DFT results

| compound | symmetry | case | theory | remark | result |
|---|---|---|---|---|---|
| orthorhombic Ra$_{2}$Ta$_{2}$O$_{7}$ | Cmcm | - | HSE06 | - | magnetic moment per atom 0.00 Bohr magnetons per atom |
| cubic HoPt$_{7}$ | Fm-3m | (211) slab | r2SCAN | - | γ$_{surf}$ 1.77 J/m² |
| orthorhombic Cd$_{4}$TeSe$_{3}$ | Pmm2 | - | r²SCAN+rVV10, without spin-orbit coupling, at 300 K | - | conduction-band density of states effective mass 0.09 mₑ; hole density-of-states effective mass 1.34 mₑ |
| Cu2GaBSe4 | I-4 | - | DD-r²SCANH with spin-orbit coupling | - | calculated band gap 2.00 eV |
| orthorhombic CuSbS | Pnma | - | r2SCAN | - | ρ 5.35 g/cm³; E$_{compound}$ − E$_{competing}$ phases 39 meV atom⁻¹; cohesive energy 3.32 eV/atom |
| orthorhombic CrAl$_{6}$ | Cmcm | - | revTPSS | the magnetic order is undecided | magnetic moment per atom 0.09 Bohr magnetons per atom |
| Ag2Ga2SeS3 | C2 | - | r²SCAN+rVV10 | - | formation enthalpy -0.59 eV/atom |
| tetragonal W$_{5}$Mo$_{4}$ | I4/mmm | - | r2SCAN | - | spin polarization P of the electric current (P < 0 for minority spin) 0.00 %; lowest Drude plasma frequency in any crystal direction 7.18 eV; maximum plasma frequency over all directions 7.59 eV; ρ × λ 8.4 10⁻¹⁶ Ω m²; ρλ along the best axis 7.8 10⁻¹⁶ Ω m²; (ρλ)_max (worst axis) 8.8 10⁻¹⁶ Ω m² |
| rhombohedral ZnGaAsS | R3m | - | r2SCAN | no self-trapped carrier was found | hole self-trapping energy 0.00 eV |
| hexagonal RbSnIO$_{6}$ | P6$_{3}$22 | start: r²SCAN | G0W0@r²SCAN | - | smallest direct quasiparticle gap from G0W0 on top of r2SCAN 5.40 eV; energy difference between the lowest direct and fundamental quasiparticle gaps (G₀W₀, r²SCAN starting point) 0.16 eV |
| AgZn2GaS4 | I-42m | - | DD-r²SCANH with spin-orbit coupling | - | DD-r2SCANH minimum direct gap minus fundamental gap 0.00 eV |
| O1-NiO2 | P-3m1 | Bi on Ni's site | the study of a defect (r²SCAN+rVV10, against HSE06's band edges, with one trapped carrier's self-interaction removed) | - | E$_{f}$(defect) at E$_{F}$ = (E$_{V}$ + E$_{C}$)/2 for the most favorable chemical potentials 1.87 eV |